Computed values

Compound; Symmetry; System; Functional; Remark; Result
monoclinic Na₂Ag₃Br₅; C2/m; -; rev-vdW-DF2; -; mean electron mass 0.24 electron masses
spinel Sc₂CdSe₄; -; -; PBEsol; -; "lowest optical phonon at the zone centre (negative if imaginary) 57.71 cm⁻¹; mean lattice thermal conductivity at 300 K 4.391 W/(m K); mean lattice thermal conductivity at 300 K with a single isotope of each element 4.434 W/(m K)"
rhombohedral In₃Ga₂As₄Sb; R3m; -; r2SCAN; -; "lattice constant a 4.260 Å; lattice constant c 52.46 Å; density 5.470 g/cm³; mean distance to the nearest neighbour 2.558 Å; shortest distance from As to its first shell of neighbours 2.454 Å; longest distance from As to its first shell of neighbours 2.650 Å"
rhombohedral Ba₂SrRuO₆; R3̄; -; MACE-MPA-0 (machine-learned potential); not the ground state; energy of formation -2.25 eV per atom
monoclinic GaAl₃P₃Sb; Cm; pressure: 2 GPa; GFN1-xTB (tight binding); -; lowest optical phonon at the zone centre (negative if imaginary) 22.21 cm⁻¹
cubic Pd₂AgSb; Fm3̄m; -; HISS; -; calculated band gap 0.00 eV
rhombohedral CdGaPSe; R3m; -; r2SCAN; -; mean electron mass 0.09 electron masses
monoclinic Hf₆Al₃CN₂; C2/m; -; r²SCAN+D3(BJ); -; volume 15.7 Å³ per atom